With r²SCAN+rVV10, we obtain for KNbCl6 in R3 a volumetric mass density of 2.48 g/cm3, an energy above the convex hull of competing phases of 20 meV atom⁻¹ and a cohesive energy per atom of 3.72 eV/atom.